When a 2D sheet of BiSb3Te6 (biaxial strain ε_∥ = +2%) is calculated with GGA-PBEsol, the E(ε) − E(0) is 5.490 meV atom⁻¹ and the mean in-plane 2D stress (positive = tensile) is 1.382 N/m.
When t-tellurium (+3.6% biaxial strain in (0001), no Poisson relaxation) is calculated with DFT-LDA, the E(ε) − E(0) is 14.28 meV atom⁻¹ and the average in-plane normal stress (+ tensile, − compressive) is 2.085 GPa.
When La2ReO5 in I4/m (-1.5% uniaxial strain along [110]) is calculated with GGA-PBEsol, the E(ε) − E(0) is 1.642 meV atom⁻¹ and the uniaxial stress (tension positive) is -2.188 GPa.
When trigonal ordered Cd0.5Zn0.5S in P3m1, trigonal (uniaxial strain ∥ [0001]: +2%, transverse dimensions constant) is calculated with AM05, the E(ε) − E(0) is 3.239 meV atom⁻¹ and the uniaxial stress (tension positive) is 2.216 GPa.